gaseous AsMe2(OtBu) (name: (tert-butoxy)dimethylarsine) was studied in ωB97M-V//ωB97X-D3(BJ) (remark: the ion is at best metastable), where its As 4p share of the extra electron's orbital in the relaxed anion equals 68 %, its O 2p share of the extra electron's orbital in the relaxed anion equals 19 %, its H 1s share of the extra electron's orbital in the relaxed anion equals 5 % and its root-mean-square radius of the extra electron's orbital in the relaxed anion equals 2.1 Å.